| Compound | Symmetry | Case | Method | Remark | Result |
|---|---|---|---|---|---|
| W | Im-3m | freestanding 1.12 nm thick membrane with (110) surface orientation, made, slab of 5 atomic layers, ordered Cl adlayer (7 atoms/nm²) on the top surface | RPBE on rescaled r²SCAN geometries | this method missed its lab check on elements' work functions | work function Φ averaged over both faces 4.46 eV |
| Ru45W30C25 in amorphous form | - | melt-and-quench structure, atoms held fixed | LDA + Kubo-Greenwood on PBEsol geometries | the same calculation in r2SCAN missed its lab check on glasses; some light atoms bonded to each other; a learned potential made the glass | resistivity at 0 K 139 micro-ohm cm |
| amorphous Ga-Zn mixed oxide with a molar Ga-to-Zn ratio of 5:1 | - | O atom (bonded to 3 Ga; 2.89 Å from the defect) at an O vacancy holding one H (charge -1; as H on metal; the missing O was bonded to 2 Ga and 1 Zn; nearest metals Ga at 1.6 Å, Ga at 1.6 Å, Zn at 2.3 Å, Ga at 2.9 Å and Ga at 3.1 Å) | LAK on r²SCAN geometries | such values missed their lab check; a learned potential made the glass; metals trap two of the electrons | ¹⁷O quadrupolar coupling constant C_Q 5.78 MHz |
| interfacial Cu at coincident Mo(110)/w-AlN(000-1) (N-terminated) | - | area per solute 0.84 nm², supercell with 6:5 surface cells, rotation angle 19.5°, in-plane strains in AlN of 1.4% and -0.6% | RPBE | the same calculation in r2SCAN missed its lab check; an idealized interface, with no sites tried inside the AlN; includes a transfer of charge that parted faces wouldn't have | Rice-Wang change in work of separation per solute atom, solute on the AlN fracture surface (negative if embrittling) -0.51 eV |
| Rh(111) slab, initially bare, with F surface coverage of 24.1 atoms per square nanometre | - | reaction 1/2 F2(g) → F(surface), 0.75 nm² supercell | r²SCAN+rVV10 | this method missed its lab check; a rebuilt layer, which a real surface needn't reach; r2SCAN+rVV10's magnetism here may be an artefact | mean ΔE_rxn from zero up to this coverage -2.37 eV; mean differential reaction energy over the coverage step from 16.1 per nm² to this coverage -2.18 eV |
| electron-impact ion-pair formation from gas-phase Cr(C6H6)(CO)2 producing Cr(CO)2⁻ and C6H6⁺ | - | - | B2GP-PLYP-D3(BJ)//ωB97X-D3(BJ) | not checked against measurements; a ground state's spin is unsure; spin-contaminated | reaction threshold energy from thermochemistry at 0 K 10.69 eV |
| reaction cyclo[CH(Si)CHCHCHCH]* → (Cp)* + Si* on Mo/Si-terminated tetragonal MoSi2(110) | - | - | r²SCAN+rVV10//rev-vdW-DF2 | not checked against measurements | reaction energy relative to isolated adsorbed species, without coadsorbate interactions -0.37 eV |
| hexagonal La2O3 | P-3m1 | Y on La's site next to interstitial O, charge -1, spin 1/2, about Cs symmetry, nucleus: Y with 7 O at 2.17 to 3.03 Å, part of the defect, 2.17 Å from the atom with the most spin | DD-PBE0 on HSE06 geometries | this charge is never the stable one | site spin magnetisation (Voronoi-cell integration) 0.000 electrons |
| single Ta adatom on diamond(111) passivated by one H per top-layer C atom | - | - | GGA-PBEsol | the same calculation in r2SCAN+rVV10 missed its lab check on barriers | lowest hopping diffusion barrier 0.039 eV |
| amorphous indium tungsten oxide (In:W = 5:1 in atomic ratio) with interstitial hydrogen | - | Δμ = 0 relative to ½H2, EF = CBM, sample 6 with 165 atoms | DD-PBE0 | a learned potential made the glass; not checked against measurements | defect formation energy at the lowest-energy site, q = +1 -0.69 eV; formation energy of the charge -1 defect at its most stable site, with only hydrides counted in the -1 state 0.06 eV |
| IrSi | Pnma | P_i center, most stable configuration, P chemical potential from PH3 (reactant) and H2 (product) | RPBE on rescaled r²SCAN geometries | not checked against measurements; the lowest interstitial has a host atom off its site, which may take a high barrier to reach; in the undisturbed crystal it would dissolve less, bind to vacancies more strongly and perhaps move faster | E_sol (no ZPE) 2.11 eV; energy of solution corrected for zero-point vibrations using r2SCAN frequencies 1.95 eV |
| zinc-blende GaAs | F-43m | Ga on As's site next to O on As's site, charge -1, Cs symmetry | RPBE at r²SCAN's lattice | - | ⟨d(O–Ga)⟩ (defect O, 3 neighbors, 64-site cell, 1 k-point) 2.048 Å |
| one additional S atom incorporated in an amorphous MoN matrix | - | model-averaged, half filling of the ground-state site, ideal triplet S2 gas | r²SCAN | not checked against measurements; a most stable site has a host atom moved to another place, and a lower one may have been missed; a cell of the glass isn't fully settled; a learned potential made the glass | log10 of the gas pressure in bar at 25 °C -33.8; log10 of the gas pressure in bar at 100 °C -25.0; log10 of the gas pressure in bar at 400 °C -9.6 |
| baddeleyite (ZrO2) | - | Be_Zr center, net spin moment: 0 μB for charge 0, 1 μB for charge -1, metastable defect configuration for charge 0 | DD-r²SCAN | it has rearranged away from the named sites; the same atoms are lower as another defect; a lower electronic state was found; one charge is never the lowest (negative U); such values missed their lab check | lattice relaxation energy in charge state 0, starting from the relaxed structure of charge state -1 2.42 eV; S (q = 0, from the q = -1 geometry) 38; accepting-mode phonon energy ħΩ for charge state 0, along the 0/-1 configuration coordinate 62 meV; accepting-mode phonon energy ħΩ for charge state -1, along the 0/-1 configuration coordinate 37 meV |
| chromium at the coincidence-lattice interface of copper (111) with the tantalum-terminated (0001) face of WC-type TaN | - | area per solute 0.66 nm², supercell with 4:3 surface cells, rotation angle 30°, in-plane strains in TaN of -0.6% and -0.6% | r²SCAN | this method missed its lab check; an idealized interface, with no sites tried inside the TaN; the host has moments that may be an artifact; the conductor would break within itself first | change in Griffith work of interfacial separation per solute atom (Rice-Wang, negative if embrittling), solute on the copper fracture surface 0.03 eV; change in ideal work of separation per area, solute remaining on the Cu surface 0.01 J/m^2 |
| anatase TiO2 | I41/amd | Al on Ti's site next to F on O's site, charge +1, spin 1/2, about C1 symmetry, nucleus: F with 1 Al at 1.90 Å and 2 Ti at 2.12 to 2.29 Å, part of the defect, 2.6 Å from the atom with the most spin | PBEsol on HSE06 geometries | a lower, rearranged state exists; in a test radical the isotropic part was over 25% off the all-electron value | a_iso(¹⁹F) 11.8 MHz; axial component b of the fluorine-19 hyperfine interaction (A∥ = a_iso + 2b) 26.0 MHz |